First-principles data

## SiHMe3 adsorbed on fluorinated monoclinic HfO2(-111), with 18.3 F per nm², coverage 0.76 per nm², intact
r²SCAN+rVV10 results
remark: the surface is metastable, as it has a lower form; a bond of the surface opens
shortest H_ads–Hf_surf bond distance: 2.15 Å
maximum change in Si–H bond length upon adsorption: 0.052 Å
maximum change in Si–C bond length upon adsorption: -0.016 Å